First-principles data

harmonic transition-state theory on r2SCAN+rVV10//rev-vdW-DF2 gives the reaction Ru(Me-amd)(CO)2* → Ru(CO)2* + Me-amd* on Ru/Si-terminated CsCl-type RuSi(110) (Me-amd: N,N'-dimethylacetamidinate) (remark: the same calculation in rev-vdW-DF2 missed its lab check on barriers; the saddle has no imaginary mode on a rigid slab; the surface itself rearranges) a log10 of the forward rate constant in s⁻¹ (200 °C) of 7.2, a log10 of the forward rate constant in s⁻¹ (300 °C) of 8.3, a log10 of the forward rate constant in s⁻¹ (400 °C) of 9.1 and a log10 of the backward rate constant in s⁻¹ (300 °C, per site at unit coverages) of 8.3.